DFT results

crystal	system	theory	remark	E_LUMO − E_vac of the slab (after the step, any gaseous product desorbed) [eV]
(111)-oriented germanium in which every top surface atom carries one H atom	etch step (*Ge)Ge(OH)3 + HCl(g) → *GeH + GeCl(OH)3(g) (HCl breaking the last Ge-Ge back bond), 1.25 nm² supercell	r2SCAN+rVV10	its k-points omit Γ, so the gap may be too wide	-3.20